At the HSE level, LaLu₃Cr₆O₂₄ in P1̄, #2 shows a calculated band gap Eg of 3.35 eV.

According to r²SCAN, caesium nitrate in Pa3̄, #205 has an enthalpy of formation of -1.05 eV atom⁻¹. Experiment gives CsNO3 (II, P31) a formation enthalpy of -494.2 kJ/mol, or -1.024 eV/atom (298 K).

According to r²SCAN, CsRbMn2Zn2As4 in C222 has an enthalpy of formation of -0.55 eV atom⁻¹.

According to OFR2, Hf₃TaSi₆As₂ in P1̄, #2 has a V/N of 16.4 Å3/atom.